r²SCAN predicts that V3C (Cmcm) has a bulk elastic modulus of 259 GPa.
HSE predicts that K₃AuTe (Cmcm) has a calculated minimum direct band gap of 2.27 eV and a calculated Eg^SOC of 2.13 eV.
r²SCAN gives ZrCuCd (Cmcm) a ΔEf of -0.2 eV/atom.
r²SCAN gives silver titanium phosphate (R3̄c) a shear modulus G of 58 GPa and a Young's modulus of 152 GPa.
GGA-PBEsol gives copper zinc silicon selenide (Pmn2₁) a shear modulus G of 30 GPa and a Young's modulus of 80 GPa.
r²SCAN predicts that La₅Mo₂O₁₂ (C2/m) (remark: the magnetic order is undecided) has a highest magnetic moment on any atom of 0.20 μB, a volume magnetization μ0M of 0.04 T and a lowest energy among non-FM spin configurations, referenced to FM of 0.0 meV per magnetic atom.
HSE gives Li₂BaSrH₆ (Fm3̄m) a calculated band gap Eg of 3.1 eV.
r²SCAN gives Hf₂₀Ag₃Sn₁₂Bi (P3̄1m) a ΔEf of -0.4 eV/atom.
r²SCAN gives a (110)-oriented surface of Hf₃Ge (P4₂/n) a surface energy per unit area of 1.9 J/m².
r²SCAN gives the (02-23) surface of Ta2Be3 (P-3m1) a WF of 4.2 eV.
r²SCAN predicts that a (010)-oriented surface of Rb₃Tl₃Bi₂ (Cmcm) (remark: on (010), next to Rb and Tl) has an energy barrier for dissociating gaseous H₂ on the surface (r²SCAN) of 0.932 eV and a r2SCAN transition-state energy for H₂ dissociation of 0.93 eV.
r²SCAN predicts that MgRuO₄ (I4₁md) has a bulk elastic modulus of 168 GPa.
r²SCAN predicts that YMgO (Cmce) has a shear modulus G of 23 GPa and a Young's modulus of 61 GPa.
PET-MAD, on structures that it relaxed and DFT didn't gives the (111) surface of C15 CaNi2 (Fd-3m) (remark: on (111), with the saddle 0.88 eV below the gas) a dissociative adsorption barrier of gas-phase H₂O (MLIP, on MLIP-relaxed structures) of 0.00 eV.
r2SCAN+rVV10 predicts that BiAsSe (Pnma) has a crystal density of 7.60 g/cm3, an energy relative to competing phases of 62 meV per atom, a cohesive energy Ec of 2.96 eV/atom and a N(EF) of 0.02 per eV per atom.
r²SCAN predicts that Nb3Ni2 (I4/mmm) (remark: +1.34 eV on another face) has a r²SCAN adsorption energy difference ΔE_H* − ΔE_Cl* of 1.79 eV.
r²SCAN predicts that Ca4MgAl2Si3O14 (P1) has a bulk elastic modulus of 100 GPa.
G0W0 with the Bethe-Salpeter equation (from r2SCAN) predicts that ZnGeTeO₆ (P312) (remark: estimated for the indirect exciton, with the direct one at 4.46 eV) has a calculated G0W0+BSE optical gap of 4.31 eV.
vdW-DF-cx predicts that Sn2O3 (R-3) has a calculated minimum direct band gap of 2.69 eV.
r²SCAN predicts that Sr3FeN3 (P63/m) has a crystal density of 4.52 g/cm3, an energy relative to competing phases of -37 meV per atom, a cohesive energy Ec of 4.29 eV/atom and a N(EF) of 0.03 per eV per atom.
r2SCAN+U gives the (331) surface of MgCr2O4 (Fd-3m) a surface energy per unit area of 2.3 J/m².
r²SCAN gives Nb₃Te₂ (I4/mmm) a calculated band gap Eg of 0.0 eV.
GGA-PBEsol predicts that La₂Al₁₇ (R3̄m) has a shear modulus G of 27 GPa and a Young's modulus of 71 GPa.
an optimally tuned hybrid (PBE-based) predicts that orthorhombic SiSe2 (Ibam) has a tuned short-range Fock exchange fraction α of 36.8 % and a WF spread Ω for the orbital used to tune the hybrid of 2.16 Å².